| Compound | Symmetry | System | Theory | Remark | Result |
|---|---|---|---|---|---|
| HF2⁻-mediated Si–O bond scission in the SiO2 model cluster Si(OH)3-OSi(OH)3 in water | - | 6 additional explicit water molecules, 1 M etchant, associative mechanism | ωB97M-V/SMD//B3LYP-D4 | this method missed its lab check; the change with temperature is unreliable | free energy of activation ΔG_act (80 °C, max. rise from reactants or any prior minimum) 57.9 kJ/mol; log10 k (Eyring, per bond, k in s⁻¹, 80 °C, 1 M etchant) 4.3 |
| isolated neutral B–Sn diatomic system | - | zero of energy at infinitely separated atoms, lowest electronic state obtained | scalar-relativistic r2SCAN | not checked against measurements | two-body interaction energy at 0.9 Å separation 72.01 eV; two-body interaction energy at 1 Å separation 46.62 eV; two-body interaction energy at 1.1 Å separation 30.49 eV; two-body interaction energy at 1.2 Å separation 19.75 eV; two-body interaction energy at 1.3 Å separation 12.37 eV; two-body interaction energy at 1.4 Å separation 7.243 eV |
| Ru(CH3C(CH)C(CH2)CH3) adsorbed on Ru(10-11) | - | - | rev-vdW-DF2 | - | sum of net atomic Bader charges over the adsorbate -0.42 e; ΔΦ upon adsorption (1 adsorbate per 0.93 nm²) -0.96 eV; highest harmonic vibrational frequency of the adsorbate 3060 cm⁻¹ |
| the reaction 5 Rh(acac)3(g) + 3 SiHCl3(g) + 21/2 H2(g) → Rh5Si3(s) + 15 CH3CCH(g) + 15 CH2CO(g) + 9 HCl(g) + 15 H2O(g) | - | acac: acetylacetonate | ωB97M-V with measured sublimation enthalpies and rev-vdW-DF2's formation energy of the solid | this method missed its lab check | 298 K reaction enthalpy 39.75 eV |
| the gas-phase dissociative electron attachment e⁻ + MoBr2(CO) → MoBr(CO)⁻ + Br | - | - | CCSD(T)//ωB97X-D3(BJ) | not checked against measurements | thermodynamic threshold energy at 0 K 1.36 eV |
| reaction SiN(C(CH3)(NCH(CH3)2))(CH(CH3)2)* → iPr-amd* + Si* on Co/Si-terminated CoSi(100) | - | iPr-amd: N,N'-diisopropylacetamidinate | harmonic transition-state theory on optB88-vdW//rev-vdW-DF2 | the same calculation in rev-vdW-DF2 missed its lab check on barriers; no saddle, as the path falls straight to the products | lg(k_fwd/s⁻¹) at 200 °C 11.0; lg(k_fwd/s⁻¹) at 300 °C 11.1; lg(k_fwd/s⁻¹) at 400 °C 11.3; log10 of the backward rate constant in site⁻¹ s⁻¹ at 300 °C and unit coverages 6.5 |
| a-Si4O5N2 | - | one He atom, single-cell bottleneck in a ring containing 6 silicon, 1 nitrogen and 5 oxygen atoms, center-to-nearest-atom distance 2.13 Å in the pristine glass, closest approach 2.27 Å between He and O | PBE0-D3(BJ) on r2SCAN+rVV10 geometries | not checked against measurements; a learned potential made the glass | permeation activation energy EP (maximum along the most favorable pathway through the glass, measured from the free gas) 0.38 eV; diffusion barrier (highest point on the lowest-barrier path through the glass, relative to the lowest-energy site) 0.43 eV |
| reaction GaH2(g) → GaH(g) + H(g) | - | - | CCSD(T)//ωB97X-D3(BJ) | not checked against measurements | bond cleavage energy at 0 K 1.63 eV |
| amorphous WO3 with 4.1 OH per nm² (a model of tungsten's native oxide) | - | reaction O-H* + MoCp2H2 → O-MoH(C5H5)2* + H2 (MoCp2H2 = bis(cyclopentadienyl)dihydridomolybdenum), 1.46 nm² cell | r2SCAN+rVV10 | not checked against measurements; one patch of a glass that a learned potential made | overall reaction energy, separated reactants to separated products -1.11 eV |
| structurally rearranged OH-functionalized amorphous InGaZnO4 surface following OH-to-Cl ligand exchange at 0.9 nm⁻² | - | reaction OH(surface) + 1/2 Cl2(g) → Cl(surface) + 1/2 O2(g) + 1/2 H2(g), periodic surface cell, 1.16 nm² in area | RPBE//r2SCAN+rVV10 | not checked against measurements; one patch of a glass that a learned potential made | average ΔE of reaction over the coverage range from zero to the present coverage 0.49 eV |
| the reaction CH2CH* → CH2* + CH* on Mo(110) | - | - | harmonic transition-state theory on rev-vdW-DF2 | this method missed its lab check on barriers; the barrier may be far too high, as the path may not begin at the reactant's lowest pose; only an estimate, as no saddle converged | lg(k_fwd/s⁻¹) at 200 °C 4.0; lg(k_fwd/s⁻¹) at 300 °C 5.7; lg(k_fwd/s⁻¹) at 400 °C 6.8; log10 of the backward rate constant in site⁻¹ s⁻¹ at 300 °C and unit coverages 0.6 |
| a-SiO2 slab with 4.1 surface OH per nm² | - | reaction O-H* + HfCl4 → O-HfCl3* + HCl at a full inhibitor layer of HCOOH (bound by HCOOH + OH* → CHO2* + H2O; 4.1 per nm²), less one molecule per cell,, A = 1.45 nm², P = 10 Pa | transition-state theory on ωB97M-V//r2SCAN+rVV10 | not checked against measurements; one patch of a glass that a learned potential made; the slab has a lower form; with estimated vibrations | common logarithm of the net per-site reaction rate in s⁻¹ at 150 °C, competition from other reactions ignored 4.2; common logarithm of the net per-site reaction rate in s⁻¹ at 250 °C, competition from other reactions ignored 4.1; common logarithm of the net per-site reaction rate in s⁻¹ at 350 °C, competition from other reactions ignored 4.0 |
| wurtzite AlN co-doped with Mg (33.3% of cation sites) and Ta (16.7% of cation sites) | - | zero stress, one Al24Mg16Ta8N48 special quasirandom structure (SQS), single-domain | HSE | the same calculation in r2SCAN+rVV10 missed its lab check; uncertain, as one strain is very soft; functionals disagree widely | piezoelectric coefficient d33 40.1 pm/V |
| GaAs | F-43m | recoiling As atom, bonded to 4 Ga, 144-atom cell at 0 K, kicked along [0.75 0.4 1], 54° from pointing at a bonded neighbour, on a line that passes 1.3 Å from the As atom 3.8 Å ahead, one trajectory after a recoil of 14.3 eV | r2SCAN molecular dynamics | - | distance of the primary knock-on atom (PKA) from its initial position at 6.74 fs 0.41 Å; distance of the primary knock-on atom (PKA) from its initial position at 8.64 fs 0.52 Å; distance of the primary knock-on atom (PKA) from its initial position at 12.54 fs 0.74 Å; distance of the primary knock-on atom (PKA) from its initial position at 18.65 fs 1.07 Å; distance of the primary knock-on atom (PKA) from its initial position at 27.3 fs 1.52 Å; distance of the primary knock-on atom (PKA) from its initial position at 41.61 fs 2.17 Å |
| the reaction CHCHCHCH* → CHCHCHC* + H* on Si-terminated tetragonal MoSi2(112) | - | - | rev-vdW-DF2 | this method missed its lab check | intrinsic activation energy of the surface step, from the adsorbed reactant 0.84 eV |
| an O vacancy with added 2 F near the interface of amorphous Al2O3 on amorphous InGaZn4O7 | - | 1.0 Å into the amorphous InGaZn4O7 from interface 1 | HSE | one site in one model; a lower structure may be missing; not checked against measurements | binding energy (positive if bound) relative to 2 separate atoms of interstitial F 7.0 Å into the amorphous InGaZn4O7, Fermi level at the VBM of amorphous InGaZn4O7 -4.36 eV; binding energy, positive = bound, referenced to 2 separate F interstitial atoms 7.0 Å into the amorphous InGaZn4O7, at EF = E_mid(a-InGaZn4O7) 0.59 eV; binding energy of 2 F atoms relative to separate interstitials 7.0 Å into amorphous InGaZn4O7 (positive if bound), Fermi level at the amorphous InGaZn4O7 conduction-band edge 0.76 eV |
| CH2 adsorbed on Si-terminated MnP-type RhSi(011) (axes b < a < c) | - | - | RPBE//rev-vdW-DF2 | the same calculation in rev-vdW-DF2 missed its lab check | E_f (vs. CH4(g), H2(g)) 1.33 eV |
| OsTiGe | Ima2 | r2SCAN-relaxed structure, c < a < b | r2SCAN+SOC | - | vF (Fermi-surface average) 2.54 ×10⁵ m/s |
| W segregant at the Σ11 (113)[1-10] STGB in fcc Cu | - | 1 solute atom per 0.85 nm² | RPBE | the same calculation in r2SCAN missed its lab check | lowest segregation energy, referenced to a substitutional site in bulk Cu (negative values favour segregation) -0.12 eV |
| zinc blende gallium phosphide | - | vacancy–vacancy defect pair (VP–VGa), charge +1, spin 1/2, about Cs symmetry, nucleus: P with 3 Ga at 2.35 Å, with the most spin | PBEsol on HSE06 geometries | the isotropic part lacks core polarization; in a test radical the isotropic part was over 25% off the all-electron value | A_iso(³¹P) 357 MHz; b(³¹P) (A∥ = a + 2b) 146 MHz |
| amorphous In-Ga-Zn oxide (In:Ga:Zn = 1:3:6) | - | O atom (of a hydroxyl; neighbours Ga at 1.86 Å (which has 4 O), Zn at 1.91 Å (4 O); H at 1.005 Å; 1.0 Å from the defect) at interstitial H (charge +1; as a hydroxyl; nearest metals Zn at 2.4 Å, Ga at 2.5 Å, Zn at 2.6 Å, Zn at 2.8 Å and Zn at 2.9 Å), 1 eV broadening, energy scale calibrated to ZnO's measured peak | r2SCAN with a full core hole | such values missed their lab check; a learned potential made the glass | photon energy at which the O K-edge absorption cross section first reaches 0.25 Mb 533.94 eV; O K-edge XAS centroid (528–548 eV) 539.88 eV; X-ray absorption peak energy Ep (O K edge, 1st of 3 peaks) 535.7 eV; position of the 2nd of 3 oxygen K-edge absorption peaks 539.4 eV; O K-edge absorption peak energy (3rd of 3 peaks) 546.7 eV |
| OH-terminated 4H-SiC(0001) (one OH per surface Si atom) | - | tetrakis(dimethylamido)hafnium adsorbed, A = 0.98 nm², P = 10 Pa | transition-state theory on HSE06-D3(BJ)//r2SCAN+rVV10 | not checked against measurements; on the hexagonally stacked one of this polytype's two terraces | log₁₀ of the equilibrium fractional surface coverage of the undissociated molecule at 250 °C, reactions excluded -10.6 |
| ordered Ga0.125Al0.875N | Cm | Al-site Cr (CrAl), ordered alloy, Wyckoff position 4b coordinated by 4 N atoms at 1.89 Å on average, using elemental reservoirs | HSE | a hybrid suits this metal reservoir poorly; not checked against measurements | E_form (EF at midgap) 3.06 eV; favored charge state for the Fermi level at the gap center 0.00 e; defect formation energy ΔHD,q (q = +2, EF = EV) 0.56 eV; defect formation energy ΔHD,q (q = +1, EF = EV) 0.66 eV; defect formation energy ΔHD,q (q = 0, EF = EV) 3.06 eV; defect formation energy ΔHD,q (q = -1, EF = EV) 6.69 eV |
| tBuCOOH adsorbed on bare θ-TaN(0001), ending in Ta | - | intact molecule, surface coverage 1.12 nm^-2 | r2SCAN+rVV10 | this method missed its lab check; the surface is metastable, as it has a lower form; at best metastable, as a reacted form is lower in r2SCAN+rVV10 | E_slab+ads − E_slab − E_ads,free -3.06 eV |
| AlN(10-10) surface with each top-layer Al capped by one NH2 and each top-layer N by one H | - | band of the Al-N stretch of NH2 bonded to Al (mixed with the motion of the slab's own bonds; 2 modes per cell) at the reacting site before the step N-H* + HfCl4 → N-HfCl3* + HCl, computational cell 0.9 nm² in area | HSE06-D3(BJ) | not checked against measurements | IR intensity per cell with the field normal to the surface 0.5 km/mol |
| Sn_S point defect in a free-standing Cairo-pentagonal PdS2 monolayer | - | - | dielectric-dependent range-separated hybrid r2SCAN | - | favoured charge state q for EF in the middle of the gap 0.00 e; most positive stable charge state 1 e; stable charge state, min. -1 e |
| clean AlAs(110) | - | band of the rock of CH3 bonded to C (the highest in wavenumber of 3 such; one mode per cell) at the reacting site after the step AsH2C(CH3)3(g) → AsHC(CH3)3* + H* (at two bonded surface atoms (bare Al and bare As)), computational cell 1.4 nm² in area | rev-vdW-DF2 | the product may have lower forms | vibrational frequency in the harmonic approximation 1138 cm⁻¹ |
| c-silicon | - | C–Bi defect pair (CSi–BiSi), charge +1, C3v symmetry, atom: the defect's C, with 3 Si and 1 Bi as neighbours | r²SCAN | - | highest single-atom vibrational wavenumber with all other atoms frozen 581 cm⁻¹; Einstein-oscillator wavenumber ν̃_E for one atom vibrating along its second-stiffest axis in an otherwise rigid lattice 581 cm⁻¹; ν̃_E (softest axis, all other atoms fixed) 469 cm⁻¹ |
| Ge•(O₂Ge) dangling bond near the Ge(001)/GeO2 boundary in interface model 2 | - | 1.1 Å into the amorphous GeO2 from interface 1, total charge 0, reaction: Ge• + H2 → Ge-H + H | HSE | one path at one site in one model; the products have a lower arrangement; not checked against measurements | energy of the final state with respect to the neutral dangling bond plus free H2 1.38 eV |
| CH3C(C)CH3(ads) → CH3C(C)CH2(ads) + H(ads) on the Ni(111) surface | - | - | r2SCAN+rVV10//rev-vdW-DF2 | the same calculation in rev-vdW-DF2 missed its lab check | intrinsic activation energy of the surface step, from the adsorbed reactant 0.86 eV |
| platinum silicide | Pnma | Si-site C (CSi) | r²SCAN | not checked against measurements; the crystal distorts easily, so it may depend on the cell | relative formation energy of C (most stable site = 0) under extreme Pt-rich conditions, at which a native defect forms at no energy cost 2.06 eV; relative formation energy of C (most stable site = 0) under extreme Si-rich conditions, at which a native defect forms at no energy cost 3.17 eV; formation energy relative to the most stable C site, at the midpoint of the chemical potential range 2.61 eV |
| the gas-phase dissociation 2-C4F6 → CF3CCCF2 + F | - | parent molecule: hexafluoro-2-butyne | PBE0-D3(BJ)//ωB97X-D3(BJ) | not checked against measurements | bond cleavage energy at 0 K 4.65 eV |